DFT results

formula	system	functional	remark	isotropic ²⁹Si hyperfine coupling a [MHz]	axial ²⁹Si hyperfine coupling b (A∥ = a + 2b) [MHz]
diamond cubic silicon	Ag substitutional, charge -2, spin 1/2, about C1 symmetry, nucleus: Si with 3 Si at 2.31 to 2.36 Å and 1 Ag at 2.40 Å, 3.79 Å from the atom with the most spin	HSE06	the isotropic part lacks core polarization	-99.5	-16.2